| crystal | symmetry | system | functional | result |
|---|---|---|---|---|
| W4C3 | R-3m | - | HSE06 | computed band gap 0.0 eV |
| Ni4Ru5Nb3 | Pmmm, No. 47 | (100) in-plane biaxial strain of -2% | PET-MAD-S 1.6 (machine-learned potential) | volume 13 Å³/atom |